1. trigonal HfPd2S6 (P-3m1): r2SCAN+rVV10 atomic volume 19.6 A^3/atom
2. trigonal HfPt2O6 (P-31m): r2SCAN, quasi-harmonic to first order direction-averaged linear expansion coefficient αL(300 K) computed with the r2SCAN functional 3.8 ppm/°C, r²SCAN mean coefficient of linear thermal expansion (CLTE) between 300 and 1000 K 5.1 ppm/°C, average Grüneisen parameter at room temperature (r2SCAN) 0.94, isochoric temperature derivative of pressure at room temperature from r2SCAN 2.47 MPa/K
3. Ba8Al16O31 (P312): r²SCAN atomic volume 15.1 A^3/atom
4. cubic Cu3Si (Pm-3m): PBEsol total magnetic moment per atom 0.00 μ_B/atom
5. hexagonal Mo2BP3O12 (P63/m): a learned potential, quasi-harmonic to first order, on a structure that the potential relaxed and DFT didn't orientationally averaged coefficient of linear thermal expansion α at room temperature from a machine-learned interatomic potential 5.7 ppm/°C, average linear CTE (300–1000 K, MLIP) 7.2 ppm/°C, mean Grüneisen constant at room temperature using a machine-learned force field 0.46, thermal pressure coefficient αK_T at room temperature (MLIP) 0.98 MPa/K, lattice thermal expansion coefficient (1/a)(da/dT) at room temperature with an ML potential 6.8 ppm/°C, b-axis CTE at room temperature (ML potential) 6.8 ppm/°C
6. tetragonal MgAg2Te2 (102) (P42/nmc): r2SCAN+rVV10 VBM depth below vacuum 4.44 eV
7. orthorhombic Bi2Li (Pnnm): r²SCAN mass per unit volume 8.11 g cm⁻³, energy of cohesion 2.19 eV atom⁻¹, N(EF) 0.358 per eV per atom
8. tetragonal Al2MgS4 (I-4): r2SCAN, quasi-harmonic to first order direction-averaged linear expansion coefficient αL(300 K) computed with the r2SCAN functional 6.4 ppm/°C, r²SCAN mean coefficient of linear thermal expansion (CLTE) between 300 and 1000 K 7.4 ppm/°C, average Grüneisen parameter at room temperature (r2SCAN) 0.53, isochoric temperature derivative of pressure at room temperature from r2SCAN 0.83 MPa/K